crystal, functional, remark, result
orthorhombic Pd₃B(110) on top of tetragonal NbAs(001), r2SCAN+rVV10, the work of separation and contact potential missed their lab checks, work of separation W_sep 2.31 J/m2; Φ(Pd₃B) − Φ(NbAs) 0.44 eV
tetragonal AgLaOS(001) on top of tetragonal NaMgAs(001), r2SCAN+rVV10, -, work of separation W_sep 1.18 J/m2; interface dipole 2.39 eV